Q: What does r²SCAN give for a Ga atom (bonded to 5 O; 3.88 Å from the defect) at interstitial H (charge -1; as H on metal; nearest metals Ga at 1.5 Å, In at 3.0 Å, Ga at 3.2 Å, Ga at 3.4 Å and Ga at 3.5 Å) in low-density a-InGaZnO4 model with ρ = 4.75 g·cm⁻³ (remark: such values missed their lab check; a learned potential made the glass; usually not the lowest form at this charge)?
A: The nuclear quadrupole coupling constant C_Q of ⁷¹Ga is -18.5 MHz and the asymmetry ηQ of the quadrupole coupling tensor is 0.46.